DFT results

Crystal	Space group	Case	Theory	Remark	Result
4H-SiC	P63mc	interstitial C next to interstitial N, 4H polytype, charge 0, spin 1/2, about C1 symmetry, nucleus: C with 1 C at 1.43 Å and 3 Si at 1.85 to 1.90 Å, 1.43 Å from the atom with the most spin	HSE	this charge is never the stable one	¹³C Fermi contact term a -11.4 MHz; dipolar ¹³C hyperfine coupling constant T (A∥ = a_iso + 2T) 6.63 MHz; local spin population from Voronoi analysis 0.064 electrons; s-projected spin magnetization within the atom's PAW sphere -0.001 electrons; PAW-sphere p spin population of the atom 0.020 electrons
carbon (C)	Fd-3m, #227	Cu on a lattice site (Cu_{C}), charge +1, spin 1, about C3v symmetry, nucleus: C with 4 C at 1.52 to 1.55 Å, 3.92 Å from the atom with the most spin, mean of 6 alike	PBEsol on HSE06 geometries	-	¹³C Fermi contact term a 11.1 MHz; dipolar ¹³C hyperfine coupling constant T (A∥ = a_iso + 2T) 2.34 MHz; local spin population from Voronoi analysis 0.034 electrons